Calculated properties

Calculations on a Mg atom (in C5H5Mg; bonded to 5 C, and to 3 Ir of the surface) of reacted MgCp2 (split into C5H5Mg (on Ir) and C5H5 (on Ir)) on clean Ir(111) surface (adsorbed at a surface density of 0.98 × 10¹⁴ per cm²) with PBEsol ΔSCF on r2SCAN+rVV10 geometries (remark: not checked against measurements; other products may be lower) yield a core-level Mg 2p3/2 binding-energy shift (relative to Mg bonded to 10 C in gaseous MgCp2, after adding the adsorbate-free surface's work function) of -1.41 eV.
Calculations on a surface Mg atom (bonded to 5 O, and to Cl of the adsorbate; 0.1 Å above the adsorbate-free surface's top heavy atom; one of 4 alike) beside intact adsorbed TaCl5 on clean MgO(100) slab (adsorbed at a surface density of 0.71 × 10¹⁴ per cm²) with r2SCAN ΔSCF on r2SCAN+rVV10 geometries (remark: its lab check passed, but had no case like this; a bond of the surface opens) yield a magnesium 2p3/2 core-electron binding energy shift (ΔCEBE) from the same level in the substrate of 0.84 eV, a Mg 2p3/2 XPS shift due to initial-state effects, measured from the substrate's own peak of 0.75 eV and a final-state relaxation term in BE(Mg 2p3/2) − BE(substrate Mg 2p3/2) of 0.09 eV.
Calculations on a Mg atom (in C5H5Mg; bonded to 5 C, and to 3 Pd of the surface) of reacted MgCp2 (split into C5H5Mg (on Pd) and C5H5 (on Pd)) on clean Pd(111) surface (adsorbed at a surface density of 0.95 × 10¹⁴ per cm²) with r2SCAN ΔSCF on r2SCAN+rVV10 geometries (remark: not checked against measurements; other products may be lower) yield a core-level Mg 2p3/2 binding-energy shift (relative to Mg bonded to 10 C in gaseous MgCp2, after adding the adsorbate-free surface's work function) of -2.03 eV, an initial-state part of the Mg 2p3/2 shift (relative to Mg bonded to 10 C in gaseous MgCp2, after adding the adsorbate-free surface's work function) of 0.52 eV and a final-state (screening) part of the Mg 2p3/2 shift (relative to Mg bonded to 10 C in gaseous MgCp2, after adding the adsorbate-free surface's work function) of -2.55 eV.